Calculated properties

According to PBEsol, Hf2PtNiGe2 (space group No. 160) has a bulk modulus B of 157 GPa.
According to PBEsol, a free-standing 2D crystal of WMo2S6 (space group No. 8) (1 ML) has a theoretical direct band gap of 1.806 eV.
According to r2SCAN, TiO (space group No. 221) has a density of states within about 0.4 eV of the Fermi energy of 0.672 states/eV per atom.
At the MACE-MPA-0 (machine-learned potential) level, MgHg3S3O (space group No. 156) shows a formation energy of -0.5 eV per atom.
According to PBEsol, the Vac_Ni× defect in LiAlNi4Se8 (space group No. 119) (28-atom simulation cell) has a mean outward displacement of first-shell atoms from the defect site of 0.006 angstrom and a largest atomic shift in the host crystal of 0.654 angstrom.
At the PET-MAD-S 1.6 (machine-learned potential) level, the (11-20) surface of In2PSb (space group P3m1) (8.7 Å film) shows a surface energy of 0.4 J/m².
According to PBE, YRh5 (space group No. 191) has a density of states within about 0.4 eV of the Fermi energy of 1.329 states/eV per atom.
According to PBE+D3(BJ), a free-standing 2D crystal of ordered Mg0.5Zn0.5Cl2 (space group No. 10) (1 ML) has an electron band mass of 0.49 m_0.
At the LDA level, a sheet of In4Se3S (space group Cm) (1 layer) shows an electron band mass of 0.19 m_0.
According to r2SCAN, W2CO(11-20) (space group No. 156) (d_slab = 4.4 Å) has a theoretical Eg of 0.0 eV.
According to LDA, LaNiSi (space group No. 109) has a density of states within about 0.2 eV of the Fermi energy of 0.752 states/eV per atom.
According to r2SCAN, the Ru_Ta× defect in TiTaRu2 (space group No. 123) (32-atom supercell, referenced to the pure elements) (remark: doubtful: it includes the strain energy of another functional's geometry) has a ΔEf of 0.1 eV.
At the PBEsol level, the Zn_In defect in ordered In0.25Al0.75As0.25Sb0.75 (space group No. 160) (substituted fraction x = 1/4) shows a substitutional energy of 0.1 eV.
At the PBEsol level, a (11-20)-oriented film of CaSi2 (slab thickness of about 8 Å) shows a vacuum work function of 3.9 eV.
According to PBE, the (010) surface of SnSiGe (space group Cm) (8.4 Å film, hydrogen-capped) has an E_vac − E_CBM of 3.5 eV.
At the WC level, AuCuSn2(10-10) (space group No. 164) (d_slab = 3.7 Å) shows a theoretical Eg of 0.0 eV.
At the PBEsol level, Y4HfTi2SnO14 (space group No. 12) shows a formation energy of -3.3 eV per atom.
According to LDA, hcp Ni(0001) (space group No. 194) (d_slab = 15.9 Å) (remark: doubtful) has a net magnetization of 0.6 Bohr magnetons per atom.
According to PBE+D4, Bi2O2Te(101) (space group No. 139) (d_slab = 3.8 Å) has a theoretical direct band gap of 1.151 eV.
At the PBEsol level, a vanadium-for-Hf substitution (site 2 of 2) in ordered HfGe0.5Si0.5O4 (space group No. 82) (substituted fraction x = 1/4) shows a net spin magnetic moment per cell of 1 μB and a largest single-site spin moment (m_max) of 1.012 μB.
According to LDA, the Fe_Ni defect in fluorite-type NiSi2 (substituted fraction x = 1/16) (remark: doubtful: it includes the strain energy of another functional's geometry) has a substitutional energy of -0.8 eV.
According to PBE, ZrSiC2(11-20) (space group No. 160) (d_slab = 9.9 Å) has a surface energy of 1.2 J/m².
According to r2SCAN, SrCaOsH6 (space group No. 216) has a formation energy of -0.7 eV per atom.
According to PBE+D3(BJ), a free-standing 2D crystal of Sn3Se2S4 (space group No. 2) (thickness of 2 layers) (remark: doubtful) has an electron band mass of 0.36 m_0.
At the PBEsol level, the Vac_Mn× defect (next to 4 Fe and 8 Mn) in Mn5Fe3 (space group No. 139) (32-atom simulation cell) shows a density of states within about 0.4 eV of the Fermi energy of 1.569 states/eV per atom, a spin polarization around the Fermi energy of -0.04 %, a net spin magnetic moment per cell of 0.104 μB and a largest single-site spin moment (m_max) of 0.045 μB.
According to r2SCAN, a sheet of VSe2 (remark: doubtful: the average over energy may be far from the value at the Fermi level itself, and can even change the other way) has a spin polarization around the Fermi energy of 69.13 %.
According to vdW-DF-cx, TaWN2 (space group No. 187) has a density of states within about 0.2 eV of the Fermi energy of 0.417 states/eV per atom and a Fermi velocity averaged over the Fermi surface of 5.586 10⁵ m/s.
According to PBEsol, ordered Ga0.8Al0.2P0.8As0.2 (space group No. 44) has a lowest zone-centre optic mode frequency (negative when imaginary) of 65.93 cm-1, an average high-frequency dielectric constant of 10.62 and an orientationally averaged refractive index in the long-wavelength limit of 3.258.
At the HSE06@PBE level, the (010) surface of GeSiO4 (space group P21/c) (6.5 Å film) shows an ionisation energy of 9.9 eV.
At the PET-OMat-S (machine-learned potential) level, Li3As (space group No. 225) shows a formation energy of -0.7 eV per atom. Measurements on Li3As (P63/mmc) find a formation enthalpy of -340 kJ/mol.
According to PBEsol, the Vac_Ta× defect in TaMoS4 (space group No. 187) (24-atom simulation cell) has a density of states within about 0.4 eV of the Fermi energy of 0.270 states/eV per atom.
According to PBE, ordered Mg0.75Zn0.25O(11-20) (space group No. 156) (d_slab = 6.6 Å) has an E_vac − E_CBM of 3.2 eV.